Simulation summary

According to PBE, Ba4SeO3 (Pm-3m) (remark: doubtful: the cell and its end members may not have kept one structure) has an energy of mixing from BaO and BaSe in the Fm-3m structure of 278.5 meV/atom.